Compound & System & Method & Result \\
\hline
product complex (PC) for the ligand exchange MoO2I2(g) + TiCl4(g) → MoO2ClI(g) + TiCl3I(g) & singlet & ωB97X-D3(BJ) & Ti-I distance (bond that the reaction forms) 2.86 Å; Ti-I Mayer bond order (bond that the reaction forms) 0.53 \\
the transition state of the gas-phase ligand exchange TiHI3 + SiH4 → TiH2I2 + SiH3I & singlet path & ωB97X-D3(BJ) & Ti-I distance (breaking bond) 2.71 Å; Ti-I Mayer bond order (breaking bond) 0.73; Si-H distance (breaking bond) 1.64 Å; Si-H Mayer bond order (breaking bond) 0.49; Ti-H distance (forming bond) 1.78 Å; Ti-H Mayer bond order (forming bond) 0.41 \\